With HSE06-D3//r2SCAN+rVV10, we obtain for MgCp2 adsorbed on chlorinated monoclinic HfO2(-111), with 2.3 terminal Cl and 6.9 bridging Cl per nm² (molecular adsorption, coverage 0.76 nm⁻²) (remark: not checked against measurements) an adsorption energy (negative if bound) of -0.60 eV. With r2SCAN+rVV10//rev-vdW-DF2, we obtain for the reaction HCN* → CH* + N* on Ru(0001) precovered with 7.9 F per nm² (1.02 nm² cell) (remark: not checked against measurements) a reaction energy (each species adsorbed separately) of -1.40 eV. With a collision-limit estimate on r2SCAN-D4//PBE0-D3(BJ), we obtain for the gas-phase reaction SiH3Br → SiH2Br + H (remark: not checked against measurements) a log10 of an upper bound on the high-pressure rate constant in s⁻¹ (200 °C) of -22.6, a log10 of an upper bound on the high-pressure rate constant in s⁻¹ (300 °C) of -15.6 and a log10 of an upper bound on the high-pressure rate constant in s⁻¹ (400 °C) of -10.7. Calculations on a surface Ir atom (bonded to 9 Ir, and to C of the adsorbate; 0.1 Å above the adsorbate-free surface's top heavy atom; one of 2 alike) beside intact adsorbed CpH on clean Ir(111) surface (coverage 0.98 × 10¹⁴ cm⁻²) with r2SCAN+rVV10 yield a shortest bond length Ir-Ir of 2.69 Å, a longest bond length Ir-Ir of 2.79 Å and a bond length Ir-C (to the adsorbate) of 2.13 Å. Calculations on the etch step (*O)SiF3 + COF2(g) → *OCOF + SiF4(g) (COF2 breaking the last Si-O back bond; once the site has reacted with 2 HF) on (101) surface of α-cristobalite SiO2 with 4.9 fluorine atoms per square nanometer (supercell cross-section 1.63 nm²) with transition-state theory on HSE06-D3(BJ)//r2SCAN+rVV10 with a CCSD(T) cluster correction (remark: r2SCAN+rVV10 missed its lab check on barriers) yield a log10 of the rate of crossing the barrier in s⁻¹ (from the gas at 1 Torr, per free site, 25 °C) of -34.3, a log10 of the rate of crossing the barrier in s⁻¹ (from the gas at 1 Torr, per free site, 250 °C) of -19.8, a log10 of the rate of crossing the barrier in s⁻¹ (from the gas at 1 Torr, per free site, 600 °C) of -11.9, a log10 of the rate constant of crossing the barrier in s⁻¹ (from the adsorbed state, 25 °C) of -28.9, a log10 of the rate constant of crossing the barrier in s⁻¹ (from the adsorbed state, 250 °C) of -12.3 and a log10 of the rate constant of crossing the barrier in s⁻¹ (from the adsorbed state, 600 °C) of -3.4. With r2SCAN+rVV10, we obtain for the band of the twist of SiH2 bonded to Cl and Si (one mode per cell) at the reacting site after the step SiH2Cl2(g) → SiH2Cl* + Cl* (at two bonded surface atoms (bare Si and bare Si)) on Si(110) surface with all other sites capped by H (supercell cross-section 1.3 nm²) (remark: not checked against measurements; this method's intensities are noisy on Si and Ge, and weak ones by twofold or more; the product may have lower forms) an infrared intensity (per cell, field normal to the surface) of 1.4 km/mol. With r2SCAN, we obtain for interstitial Zn in diamond-cubic Ge in Fd-3m (in the lowest form on its migration path) (remark: this method missed its lab check) an isotropic principal value of the elastic dipole (positive if it expands the crystal) (charge +2, Fermi level at the valence band top) of 7.8 eV. With HSE06, we obtain for an O vacancy with added 2 H near the interface of Si4O5N2 on Si(001) (in the amorphous Si4O5N2, 0.3 Å away from interface 1) (remark: one site in one model; one charge is only metastable; the passivant doesn't stay bonded at the defect; this method missed its lab check) a transition level above valence band of Si (+2/0) of -0.65 eV and a transition level above valence band of Si (+1/0) of -1.50 eV. With r2SCAN-D4/SMD//B3LYP-D4, we obtain for the aqueous oxidation of the Si-Si bond of SiH2(OH)-Si(SiH3)(GeH3)2 (a cluster model of SiGe) by HO2⁻ (3 additional explicit water molecules, 1 M etchant, stepwise oxidation) (remark: this method missed its lab check) a Gibbs energy of the reactant complex relative to the separated reactants (25 °C) of -12.7 kJ/mol, a Gibbs energy of the first transition state relative to the separated reactants (Si-O forms, 25 °C) of 20.2 kJ/mol, a Gibbs energy of the intermediate relative to the separated reactants (adduct, 25 °C) of 0.3 kJ/mol, a Gibbs energy of the second transition state relative to the separated reactants (Si-O forms, Si-Si breaks, O-O breaks and H transfer, 25 °C) of -13.8 kJ/mol and a Gibbs energy of the product complex relative to the separated reactants (25 °C) of -503.7 kJ/mol. Calculations on the reaction BH3(g) + H* → BH2* + H2(g) (exchange with a surface group; the two bonds swap partners) at a surface Si atom on hydrogen-passivated silicon (001) 2×1 surface with one buried C atom just under the reaction site (periodic surface cell, 2.36 nm²) with HSE06-D3(BJ)//r2SCAN+rVV10 (remark: not checked against measurements) yield a reaction energy (from the separated reactants to the separated products) of -0.29 eV, a reaction energy (from the separated reactants to the adsorbed products, before desorption) of -0.29 eV and a desorption energy of the gaseous product of 0.01 eV. With r2SCAN, we obtain for the Zn_Al defect in 2H-aluminium nitride (in the q = -1 charge state) an on-site force constant of Zn (softest direction) of 11.3 eV/Å², an on-site force constant of Zn (intermediate direction) of 12.2 eV/Å² and an on-site force constant of Zn (stiffest direction) of 12.2 eV/Å². Calculations on subsurface hydrogen occupying an interstitial position in Rh(110) (1.6 hydrogen atoms per nm², in the most stable of the sites lying 2.15 to 4.3 Å under the surface) with RPBE on rescaled rev-vdW-DF2 geometries (remark: the same calculation in rev-vdW-DF2 missed its lab check on pure metals) yield an absorption energy (H taken from gaseous ½ H2, negative if exothermic) of 0.42 eV and an energy relative to H on the surface of 0.69 eV. Calculations on an isolated pair of neutral Li and Fe atoms (lowest electronic state found) with scalar-relativistic r2SCAN yield a highest occupied orbital energy (0.7 Å apart) of -3.42 eV, a highest occupied orbital energy (0.8 Å apart) of -3.38 eV, a highest occupied orbital energy (0.9 Å apart) of -3.38 eV, a highest occupied orbital energy (1 Å apart) of -3.33 eV, a highest occupied orbital energy (1.1 Å apart) of -4.47 eV and a highest occupied orbital energy (1.2 Å apart) of -4.73 eV. Calculations on the Sb_C defect in tetraboron carbide (B4C) in #8 (2a site, CN = 6 (B), d_avg = 1.74 Å) with HSE06 (remark: this method missed its lab check) yield a highest stable charge of 1 e and a lowest stable charge of -1 e. Calculations on polar orthorhombic (Pca21) ZrO2 with La on 6.25% of the cation sites, Ti on 3.12% of the cation sites and compensating vacancies on 1.56% of the O sites (stress-free, one quasi-random Zr29La2TiO63 cell) with r2SCAN+rVV10 yield an effective coordination number of La of 6.6, a mean bond length of La of 2.391 Å, an effective coordination number of Zr of 6.6, a mean bond length of Zr of 2.143 Å, an effective coordination number of Ti of 5.5 and a mean bond length of Ti of 2.004 Å. With rev-vdW-DF2, we obtain for a 4-layer stack of MoS2 in AbA BaB AcA CaC stacking (sites lettered from the bottom, anions in capitals) (remark: not checked against measurements) a theoretical band gap of 0.97 eV. Calculations on single Ta atom on free-standing ML 1H-MoS2 with one empty S column (activated state for permeation through the membrane) with r2SCAN+rVV10 yield a deformation energy of the sheet of 4.94 eV. Calculations on an O atom (neighbours In at 2.10 Å (which has 5 O), In at 2.13 Å (5 O), In at 2.14 Å (5 O), Zn at 2.41 Å (5 O); 2.88 Å from the defect) at an O vacancy holding one H (charge +1; as H on metal; the missing O was bonded to 4 In; nearest metals In at 2.0 Å, In at 2.2 Å, In at 2.8 Å, In at 3.0 Å and In at 3.6 Å) in a-In-Zn-O (cation ratio In:Zn = 5:1) with r2SCAN (remark: not checked against measurements; a learned potential made the glass; without the cell's charged background, about 0.2 eV higher per unit of positive charge; with the core hole its sign may differ) yield an initial-state O 1s binding-energy shift (relative to its element's mean in the defect-free film) of 0.14 eV and an initial-state O 1s binding-energy shift (relative to the same atom without the defect) of 0.27 eV. Calculations on the product complex of the gas-phase silylation RuCl2(CO)3 + Si2H6 → Ru(SiH3)Cl(CO)3 + SiH3Cl (singlet) with ωB97M-V//ωB97X-D3(BJ) (remark: not checked against measurements) yield an enthalpy at 298 K relative to the separated reactants of -170.1 kJ/mol. Calculations on N at a subsurface interstitial site of Si-terminated C54-TiSi2(111) (axes a < b < c, 1.5 N atoms/nm², most stable site 2.15 to 4.3 Å deep) with RPBE on rescaled rev-vdW-DF2 geometries (remark: the same calculation in rev-vdW-DF2 missed its lab check on pure metals; the clean surface is partly reconstructed) yield an absorption energy (N taken from gaseous NH3 minus 3/2 H2, negative if exothermic) of 1.67 eV and an energy relative to N on the surface of 1.64 eV. With ωB97M-V//ωB97X-D3(BJ), we obtain for gaseous TaCl4(C2H4) (name: tetrachloro(ethylene)tantalum) (remark: not checked against measurements) an adiabatic ionization energy of 7.21 eV. With r2SCAN + harmonic transition-state theory, we obtain for migration of the chlorine interstitial in zirconium mononitride (ZrN) in #225 (at rest Cl takes a site of N and pushes that atom out, under 1 bar each of HCl and H2, as if the solution stayed dilute and no compound formed) (remark: not checked against measurements; the small cell strains the interstitial, raising its energy; the small cell strains the saddle, raising its energy) a log10 of the permeability in atoms/(m s) (100 °C) of -112.5, a log10 of the permeability in atoms/(m s) (400 °C) of -54.8 and a log10 of the permeability in atoms/(m s) (800 °C) of -27.9. With r2SCAN with semicore states, we obtain for an O atom (bonded to 2 In, 1 Ga and 1 Zn at 1.85 to 2.49 Å) in amorphous InGaZnO4 (pristine, quenched model 1) (remark: such values missed their lab check; a learned potential made the glass) a quadrupole coupling C_Q of ¹⁷O of 3.33 MHz. With r2SCAN, we obtain for an O atom (bonded to 4 Zn; 2.98 Å from the defect) at interstitial H (charge -1; as H on metal; nearest metals Zn at 1.7 Å, Zn at 1.9 Å, Zn at 2.3 Å, Zn at 2.6 Å and Zn at 3.1 Å) in a-In-Zn-O (cation ratio In:Zn = 1:5) (remark: such values missed their lab check; a learned potential made the glass; usually not the lowest form at this charge) a quadrupole coupling C_Q of ¹⁷O of 2.60 MHz and a field-gradient asymmetry η of 0.65.